chalcopyrite AuInTe2
functional: PET-OMat-S (machine-learned potential)
elastic constant C44: 21.66 GPa
Poisson's ratio (Hill average): 0.339
longitudinal speed of sound in a polycrystal: 3.029 km/s
transverse speed of sound in a polycrystal: 1.496 km/s
elastic Debye temperature: 153.6 K

Tl2Ga2AlAs5 (I-4m2)
functional: DFT (PBEsol)
elastic constant C44: 39.77 GPa
Poisson's ratio (Hill average): 0.279
longitudinal speed of sound in a polycrystal: 4.010 km/s
transverse speed of sound in a polycrystal: 2.219 km/s
elastic Debye temperature: 250.1 K

Hg2Cd4SeTe5 (P3m1)
functional: MACE-MPA-0 (machine-learned potential)
elastic constant C44: 10.18 GPa
Poisson's ratio (Hill average): 0.340
longitudinal speed of sound in a polycrystal: 2.875 km/s
transverse speed of sound in a polycrystal: 1.415 km/s
elastic Debye temperature: 143.4 K

LaPtSbO6 (P312)
functional: MACE-MPA-0 (machine-learned potential)
elastic constant C44: 45.43 GPa
Poisson's ratio (Hill average): 0.343
longitudinal speed of sound in a polycrystal: 5.111 km/s
transverse speed of sound in a polycrystal: 2.497 km/s
elastic Debye temperature: 344.2 K

RhCu2Al4 (I4/mmm)
functional: MACE-MPA-0 (machine-learned potential)
elastic constant C44: 81.87 GPa
Poisson's ratio (Hill average): 0.323
longitudinal speed of sound in a polycrystal: 6.124 km/s
transverse speed of sound in a polycrystal: 3.131 km/s
elastic Debye temperature: 425.7 K

Cd2Hg2SeTe3 (R3m)
functional: PET-OMAD-S (machine-learned potential)
elastic constant C44: 10.53 GPa
Poisson's ratio (Hill average): 0.371
longitudinal speed of sound in a polycrystal: 2.911 km/s
transverse speed of sound in a polycrystal: 1.316 km/s
elastic Debye temperature: 137.9 K

Na2LiBi (P63/mmc)
functional: DFT (PBEsol)
elastic constant C44: 11.67 GPa
Poisson's ratio (Hill average): 0.204
longitudinal speed of sound in a polycrystal: 3.197 km/s
transverse speed of sound in a polycrystal: 1.948 km/s
elastic Debye temperature: 213.8 K

WSiO4 (I4_1md)
functional: MACE-MPA-0 (machine-learned potential)
elastic constant C44: 82.73 GPa
Poisson's ratio (Hill average): 0.340
longitudinal speed of sound in a polycrystal: 6.441 km/s
transverse speed of sound in a polycrystal: 3.174 km/s
elastic Debye temperature: 489.8 K

MgHgS2 (R3m)
functional: PET-OMAD-S+D3(BJ) (machine-learned potential)
elastic constant C44: 12.76 GPa
Poisson's ratio (Hill average): 0.395
longitudinal speed of sound in a polycrystal: 3.927 km/s
transverse speed of sound in a polycrystal: 1.637 km/s
elastic Debye temperature: 193.4 K

Hg6S3Se2Te (P3m1)
functional: Stillinger-Weber (force field)
elastic constant C44: 17.96 GPa
Poisson's ratio (Hill average): 0.348
longitudinal speed of sound in a polycrystal: 3.189 km/s
transverse speed of sound in a polycrystal: 1.538 km/s
elastic Debye temperature: 170.8 K

TiTa2W3 (P4/mmm)
functional: PET-OMAD-S (machine-learned potential)
elastic constant C44: 43.74 GPa
Poisson's ratio (Hill average): 0.401
longitudinal speed of sound in a polycrystal: 4.077 km/s
transverse speed of sound in a polycrystal: 1.655 km/s
elastic Debye temperature: 220.4 K

LiHfIrPb (F-43m)
functional: DFT (PBEsol)
elastic constant C44: 87.13 GPa
Poisson's ratio (Hill average): 0.307
longitudinal speed of sound in a polycrystal: 3.998 km/s
transverse speed of sound in a polycrystal: 2.109 km/s
elastic Debye temperature: 272.8 K

Ti4O2PSe (P-6m2)
functional: MACE-MPA-0 (machine-learned potential)
elastic constant C44: 103.5 GPa
Poisson's ratio (Hill average): 0.338
longitudinal speed of sound in a polycrystal: 7.386 km/s
transverse speed of sound in a polycrystal: 3.658 km/s
elastic Debye temperature: 524.2 K

Sc4N3 (I4/mmm)
functional: SevenNet-0 (machine-learned potential)
elastic constant C44: 73.82 GPa
Poisson's ratio (Hill average): 0.284
longitudinal speed of sound in a polycrystal: 8.274 km/s
transverse speed of sound in a polycrystal: 4.543 km/s
elastic Debye temperature: 637.2 K

TaAgAl2 (P4/mmm)
functional: PET-OMat-S (machine-learned potential)
elastic constant C44: 23.28 GPa
Poisson's ratio (Hill average): 0.386
longitudinal speed of sound in a polycrystal: 4.293 km/s
transverse speed of sound in a polycrystal: 1.847 km/s
elastic Debye temperature: 242.7 K

Ru5TiSi4 (P4/mmm)
functional: SevenNet-l3i5 (machine-learned potential)
elastic constant C44: 64.68 GPa
Poisson's ratio (Hill average): 0.388
longitudinal speed of sound in a polycrystal: 6.302 km/s
transverse speed of sound in a polycrystal: 2.698 km/s
elastic Debye temperature: 383.9 K